First-principles data

Compound & Space group & System & Theory & Remark & Result \\
\hline
RuAgO3 & Pmmm & - & r2SCAN & - & electronic density of states near the Fermi level (within about 0.4 eV) 0.549 states/eV per atom \\
skutterudite IrP3 & Im-3 & Sn substituting for P, 1 in 24 & r2SCAN & - & substitution energy E_sub 2.10 eV \\
Mg4Sc6HfZr & I4/mmm & - & PET-MAD-S 1.6 (machine-learned potential) & - & formation energy per atom -0.01 eV per atom \\
Cs2PtCl4 & P4/mmm & point defect v_Cs^×, 28-atom cell & r2SCAN & - & theoretical largest gap near E_F 2.377 eV; theoretical HOMO-LUMO energy gap ΔE_HL 0.000 eV \\
Ca2PtAu & P4/mmm & (110) facet, 7.4 Å film & HSE06 & doubtful: it includes the strain energy of another functional's geometry & specific surface energy 0.69 J m-2 \\
Ca2AgO6At & R3 & point defect At_Ag^×, 40-atom cell, from the pure elements & r2SCAN & - & E_f -1.12 eV \\
YIn2GaAl3N7 & Cm & - & mBJ & doubtful & hole eff. mass (directional harmonic avg.) 0.932 m₀ \\
LaPdZn & Pnma & point defect Hg_Zn, 1 in 8 & r2SCAN+SOC & - & electronic density of states near the Fermi level (within about 0.4 eV) 0.637 states/eV per atom \\